When orthorhombic Pd<sub>3</sub>InSb<sub>2</sub> (Cmcm, no. 63) is calculated with DFT-r2SCAN, the plasma frequency is 4.87 eV, the square root of the mean-square Fermi velocity is 7.13 ×10⁵ m/s, the ρ·λ is 16.1 ×10⁻¹⁶ Ω m², the ω<sub>p</sub>,min is 4.57 eV, the max. plasma freq. is 5.18 eV and the resistivity × MFP along the best axis is 12.6 ×10⁻¹⁶ Ω m².
When LaEuIr2B2N2 (P4mm) is calculated with DFT-r2SCAN, the plasma frequency is 3.44 eV, the square root of the mean-square Fermi velocity is 3.26 ×10⁵ m/s, the ρ·λ is 18.5 ×10⁻¹⁶ Ω m², the ω<sub>p</sub>,min is 1.86 eV, the max. plasma freq. is 4.00 eV and the resistivity × MFP along the best axis is 14.3 ×10⁻¹⁶ Ω m².
When BaYTe2 (#166) is calculated with r2SCAN+rVV10, the plasma frequency is 3.78 eV, the square root of the mean-square Fermi velocity is 6.44 ×10⁵ m/s, the ρ·λ is 23.1 ×10⁻¹⁶ Ω m², the ω<sub>p</sub>,min is 3.52 eV, the max. plasma freq. is 3.90 eV and the resistivity × MFP along the best axis is 21.8 ×10⁻¹⁶ Ω m².
When orthorhombic La<sub>3</sub>NiPt<sub>2</sub> (Pnma, no. 62) is calculated with DFT-r2SCAN, the plasma frequency is 1.97 eV, the square root of the mean-square Fermi velocity is 2.37 ×10⁵ m/s, the ρ·λ is 32.9 ×10⁻¹⁶ Ω m², the ω<sub>p</sub>,min is 1.48 eV, the max. plasma freq. is 2.55 eV and the resistivity × MFP along the best axis is 20.7 ×10⁻¹⁶ Ω m².
When hexagonal Ca<sub>3</sub>IrIn<sub>3</sub>Ge<sub>2</sub> (P-62m, no. 189) is calculated with DFT-r2SCAN, the plasma frequency is 3.42 eV, the square root of the mean-square Fermi velocity is 3.93 ×10⁵ m/s, the ρ·λ is 19.8 ×10⁻¹⁶ Ω m², the ω<sub>p</sub>,min is 3.22 eV, the max. plasma freq. is 3.52 eV and the resistivity × MFP along the best axis is 19.1 ×10⁻¹⁶ Ω m².
When YTiC2 (P63/mmc) is calculated with DFT-r2SCAN, the plasma frequency is 3.76 eV, the square root of the mean-square Fermi velocity is 4.59 ×10⁵ m/s, the ρ·λ is 16.4 ×10⁻¹⁶ Ω m², the ω<sub>p</sub>,min is 3.34 eV, the max. plasma freq. is 4.49 eV and the resistivity × MFP along the best axis is 11.3 ×10⁻¹⁶ Ω m².
We ran DFT-r2SCAN on monoclinic La<sub>3</sub>Co<sub>2</sub>In<sub>3</sub> (C2/m, no. 12) and found that its plasma frequency is 2.61 eV, its square root of the mean-square Fermi velocity is 3.52 ×10⁵ m/s, its ρ·λ is 26.6 ×10⁻¹⁶ Ω m², its ω<sub>p</sub>,min is 2.00 eV, its max. plasma freq. is 3.05 eV and its resistivity × MFP along the best axis is 20.1 ×10⁻¹⁶ Ω m².
When tetragonal TiMn<sub>2</sub>Rh<sub>3</sub> (P4/mmm, no. 123) is calculated with DFT-r2SCAN, the plasma frequency is 2.55 eV, the square root of the mean-square Fermi velocity is 3.09 ×10⁵ m/s, the ρ·λ is 24.8 ×10⁻¹⁶ Ω m², the ω<sub>p</sub>,min is 2.20 eV, the max. plasma freq. is 2.71 eV and the resistivity × MFP along the best axis is 22.0 ×10⁻¹⁶ Ω m².
When orthorhombic Cr<sub>2</sub>Ni<sub>6</sub>Rh (Fmmm, no. 69) is calculated with DFT-r2SCAN, the plasma frequency is 2.95 eV, the square root of the mean-square Fermi velocity is 1.93 ×10⁵ m/s, the ρ·λ is 12.5 ×10⁻¹⁶ Ω m², the ω<sub>p</sub>,min is 2.70 eV, the max. plasma freq. is 3.10 eV and the resistivity × MFP along the best axis is 11.8 ×10⁻¹⁶ Ω m².
We ran DFT-r2SCAN on orthorhombic MgCoSi<sub>3</sub> (Cmmm, no. 65) and found that its plasma frequency is 4.69 eV, its square root of the mean-square Fermi velocity is 5.84 ×10⁵ m/s, its ρ·λ is 13.6 ×10⁻¹⁶ Ω m², its ω<sub>p</sub>,min is 3.00 eV, its max. plasma freq. is 5.47 eV and its resistivity × MFP along the best axis is 10.3 ×10⁻¹⁶ Ω m².
We ran DFT-r2SCAN on hexagonal Sr<sub>2</sub>Ir<sub>7</sub>In<sub>12</sub> (P-6, no. 174) and found that its plasma frequency is 3.44 eV, its square root of the mean-square Fermi velocity is 4.30 ×10⁵ m/s, its ρ·λ is 19.3 ×10⁻¹⁶ Ω m², its ω<sub>p</sub>,min is 2.64 eV, its max. plasma freq. is 4.64 eV and its resistivity × MFP along the best axis is 11.5 ×10⁻¹⁶ Ω m².
When tetragonal Sc<sub>3</sub>Pd<sub>12</sub>Sn (P4/mmm, no. 123) is calculated with DFT-r2SCAN, the plasma frequency is 3.50 eV, the square root of the mean-square Fermi velocity is 3.64 ×10⁵ m/s, the ρ·λ is 17.2 ×10⁻¹⁶ Ω m², the ω<sub>p</sub>,min is 2.98 eV, the max. plasma freq. is 3.74 eV and the resistivity × MFP along the best axis is 16.0 ×10⁻¹⁶ Ω m².